{"compound": "N1 Ta1", "space_group": "#189", "system": "P trapped at a vacancy of N, P adjacent to 5 Ta and 2 N", "method": "DFT (r2SCAN)", "remark": "not checked against measurements; the small cell strains the interstitial, raising its energy", "vacancy trapping energy of interstitial phosphorus neglecting zero-point energy (positive when trapping is favorable) [eV]": 4.17, "ZPE-corrected binding energy of interstitial phosphorus to the vacancy (positive for attraction) [eV]": 4.16}
{"compound": "Pt", "space_group": "#225", "system": "P trapped at a vacancy, P at a site neighboring 8 Pt", "method": "r2SCAN+rVV10 on rescaled r2SCAN geometries", "remark": "not checked against measurements; run without spin, though r2SCAN would give the crystal moments", "vacancy trapping energy of interstitial phosphorus neglecting zero-point energy (positive when trapping is favorable) [eV]": 1.31, "energy released when the vacancy captures an interstitial P atom (positive if exothermic, with r²SCAN zero-point correction) [eV]": 1.36}